Simulation summary

| crystal | system | theory | remark | ¹⁷O quadrupole coupling C_Q (eQV_zz/h) [MHz] |
|---|---|---|---|---|
| amorphous InGaZnO4 (cooled at 3 K/ps) | O atom (bonded to 2 In and 2 Zn at 1.91 to 2.26 Å), defect-free, quenched sample 8 | HSE06 on r2SCAN geometries | such values missed their lab check; a learned potential made the glass | -1.80 |